DFT results

monoclinic In<sub>18</sub>N<sub>20</sub>W [P2<sub>1</sub>/m] by r2SCAN meta-GGA => formation energy -0.10 eV/atom
Bi2SiO5 [Cmc21] by HSE06 hybrid DFT => computed least direct gap 4.02 eV, computed band gap with spin-orbit coupling 3.69 eV